| Crystal | Case | Functional | Remark | Change in adsorption energy relative to the clean surface (positive = weaker binding) [eV] |
|---|---|---|---|---|
| MoO2Br2 adsorbed on Mo(321) precovered with 16.2 B per nm² | 1.11 nm² cell | optB88-vdW//rev-vdW-DF2 | the same calculation in rev-vdW-DF2 missed its lab check on clean surfaces; it may split as it lands; an adsorbed state may be short-lived; the search may have missed a lower arrangement of the layer | 2.87 |
| Ni(dmap)2 adsorbed on Ni/Si-terminated NiSi(111) precovered with 2.6 Si per nm² | 1.54 nm² cell, dmap: 1-dimethylamino-2-propoxide | rev-vdW-DF2 | this method missed its lab check on clean surfaces; an adsorbed state may be short-lived; the clean surface was searched harder than the layer; it binds differently on the clean surface | 2.87 |
| AlH3(N(CH3)3) on RhAl(110) (Al/Rh termination) pre-covered by 3.0 CH2CHCH2 per nm² | 1.01 nm² cell | RPBE//rev-vdW-DF2 | the same calculation in rev-vdW-DF2 missed its lab check on clean surfaces; it may split as it lands | 1.23 |
| atomic Cl adsorbed on Si-terminated CoSi2(111) precovered with 4.0 (Cp) per nm² | 1.49 nm² cell | RPBE//rev-vdW-DF2 | the same calculation in rev-vdW-DF2 missed its lab check on clean surfaces; the surface itself rearranges; the layer rearranges into a lower form than its reference; the clean surface's cell may differ in width | 0.16 |